2H-phase MoTe2 (P63/mmc) with 6.25% substitution of Sb for Te (dopant density 1.6×10²¹ cm⁻³), layered bulk, neutral dopants in a periodic supercell, undoped r2SCAN+rVV10 lattice parameters, without SOC | HSE06 on r2SCAN+rVV10 geometries (remark: not checked against measurements; its carriers are neither clearly free nor bound; the valence band edge is ill-defined) | doping-induced shift of the lowest sublevel of the split valence band edge -0.365 eV | weight of the lowest split VBM level in the spectral function 29 % | change in energy with doping of the next-to-lowest level arising from valence band edge splitting 0.406 eV | SW of the 2nd-lowest VBM sublevel 66 %
MgZnO2 (Pmc21) with Ga on 3.12% of the Mg sites (6.6×10²⁰ cm⁻³), ordered alloy, periodic array of neutral dopants, at the undoped r2SCAN lattice, no spin-orbit coupling | LAK on r2SCAN geometries (remark: not checked against measurements) | doping-induced shift of the lowest sublevel of the split valence band edge -0.048 eV | weight of the lowest split VBM level in the spectral function 27 % | change in energy with doping of the next-to-lowest level arising from valence band edge splitting 0.009 eV | SW of the 2nd-lowest VBM sublevel 66 %
MgZnO2:Ge (Pmc2₁, No. 26) with Ge substituting for 3.12% of the Zn (6.6×10²⁰ cm⁻³), ordered alloy, periodic neutral dopants, undoped r2SCAN lattice, site symmetry m, no SOC | LAK on r2SCAN geometries (remark: not checked against measurements; another form is close in energy, and other methods may prefer it) | doping-induced shift of the lowest sublevel of the split valence band edge -0.206 eV | weight of the lowest split VBM level in the spectral function 16 % | change in energy with doping of the next-to-lowest level arising from valence band edge splitting -0.030 eV | SW of the 2nd-lowest VBM sublevel 44 % | change on doping of the energy of the third-lowest level split off the valence band edge 0.121 eV | spectral weight of the third-lowest split valence-band-edge level 32 %
3C-SiC:V (F-43m, [V] = 1.5×10²¹ cm⁻³, 3.12% of C sites), regular array of uncharged dopant atoms, r2SCAN-optimized cell of the undoped host, site point group 3m, spin-orbit effects omitted | LAK on r2SCAN geometries (remark: not checked against measurements; the valence band edge is ill-defined) | doping-induced shift of the lowest level of the split valence band edge (majority spin) -0.300 eV | majority-spin spectral weight of the lowest VBM sublevel 67 % | energy shift on doping of the second-lowest component of the split valence band maximum in the majority-spin channel 0.596 eV | spectral weight of the second-lowest-energy component of the split valence band maximum in the majority-spin channel 20 %
Ti-doped Zn2SnO4 (P4122), 12.5% Ti_Zn, 3.1×10²¹ cm⁻³, neutral dopants periodically arranged on sites with 6-fold oxygen coordination, undoped lattice constants from r2SCAN, SOC omitted | LAK on r2SCAN geometries (remark: not checked against measurements; dopant states pin the Fermi level, so the carrier count is an estimate; the valence band edge is ill-defined) | doping-induced shift of the lowest level of the split valence band edge (majority spin) -0.140 eV | majority-spin spectral weight of the lowest VBM sublevel 47 % | energy shift on doping of the second-lowest component of the split valence band maximum in the majority-spin channel 0.046 eV | spectral weight of the second-lowest-energy component of the split valence band maximum in the majority-spin channel 26 %
ZnSe (F-43m) with As on 3.12% of the Se sites (6.9×10²⁰ cm⁻³), periodic array of neutral dopants, at the undoped r2SCAN lattice, no spin-orbit coupling | DFT (r2SCAN) (remark: not checked against measurements) | doping-induced shift of the lowest sublevel of the split valence band edge -0.377 eV | weight of the lowest split VBM level in the spectral function 19 % | change in energy with doping of the next-to-lowest level arising from valence band edge splitting 0.189 eV | SW of the 2nd-lowest VBM sublevel 80 %
2H-phase MoTe2 (P63/mmc) with 1% P-for-Te substitution (dopant concentration 2.6×10²⁰ cm⁻³), layered bulk, neutral dopants in a periodic supercell, undoped r2SCAN+rVV10 lattice parameters, without SOC | TASK on r2SCAN+rVV10 geometries (remark: not checked against measurements; the valence band edge is ill-defined) | doping-induced shift of the lowest level of the split valence band edge (minority spin) -0.091 eV | minority-spin spectral weight of the lowest level of the split valence band edge 64 % | ΔE_VBM (doped − undoped, 2nd-lowest sublevel, minority spin) 0.279 eV | spectral weight of the second-lowest VBM-derived level (minority spin) 33 %
ZnO:V (P63mc, [V] = 2.6×10²¹ cm⁻³, 6.25% of Zn sites), regularly spaced neutral dopants, constrained to the pristine r2SCAN cell, no SO coupling | LAK on r2SCAN geometries (remark: not checked against measurements) | doping-induced shift of the lowest level of the split valence band edge (majority spin) -0.619 eV | majority-spin spectral weight of the lowest VBM sublevel 8 % | energy shift on doping of the second-lowest component of the split valence band maximum in the majority-spin channel -0.032 eV | spectral weight of the second-lowest-energy component of the split valence band maximum in the majority-spin channel 72 % | shift on doping of the third level from the bottom of the split valence band edge, spin majority 3.812 eV | spectral weight of level 3 (third-lowest in energy) of the split valence band edge, majority spin 9 %
GaAlAs2 (space group P-4m2) in which Cd replaces 6.25% of the Al atoms (6.8×10²⁰ cm⁻³), ordered alloy, periodic dopants in charge state q = 0, undoped lattice parameters from r2SCAN, w/o SOC | TASK on r2SCAN geometries (remark: not checked against measurements) | doping-induced shift of the lowest sublevel of the split valence band edge -0.601 eV | weight of the lowest split VBM level in the spectral function 9 % | change in energy with doping of the next-to-lowest level arising from valence band edge splitting 0.132 eV | SW of the 2nd-lowest VBM sublevel 89 %
MgZnO2 (Pmc21) with Sb on 6.25% of the Mg sites (1.3×10²¹ cm⁻³), ordered alloy, periodic array of neutral dopants, at the undoped r2SCAN lattice, site symmetry m, no spin-orbit coupling | TASK on r2SCAN geometries (remark: not checked against measurements; another form is close in energy, and other methods may prefer it) | doping-induced shift of the lowest sublevel of the split valence band edge -0.117 eV | weight of the lowest split VBM level in the spectral function 45 % | change in energy with doping of the next-to-lowest level arising from valence band edge splitting 0.113 eV | SW of the 2nd-lowest VBM sublevel 38 %
anatase-phase TiO2 (space group I41/amd) with 6.25% of the Ti atoms replaced by Ce (1.8×10²¹ cm⁻³), regularly spaced neutral dopants, constrained to the pristine r2SCAN cell, no SO coupling | TASK on r2SCAN geometries (remark: not checked against measurements) | doping-induced shift of the lowest sublevel of the split valence band edge -0.380 eV | weight of the lowest split VBM level in the spectral function 10 % | change in energy with doping of the next-to-lowest level arising from valence band edge splitting -0.033 eV | SW of the 2nd-lowest VBM sublevel 22 % | change on doping of the energy of the third-lowest level split off the valence band edge 0.066 eV | spectral weight of the third-lowest split valence-band-edge level 56 %
crystalline InGaZnO4 (R3m) at a substitutional B doping level of 3.1×10²¹/cm³ (Zn-site fraction 25%), non-SOC calculation, crystal with distinct Ga and Zn layers, ordered array of charge-neutral dopants, local symmetry Cs, undoped lattice constants from r2SCAN | TASK on r2SCAN geometries (remark: not checked against measurements; the host is distorted throughout the cell; another form is close in energy, and other methods may prefer it; the valence band edge is ill-defined) | doping-induced shift of the lowest sublevel of the split valence band edge -0.074 eV | weight of the lowest split VBM level in the spectral function 17 % | change in energy with doping of the next-to-lowest level arising from valence band edge splitting -0.019 eV | SW of the 2nd-lowest VBM sublevel 22 %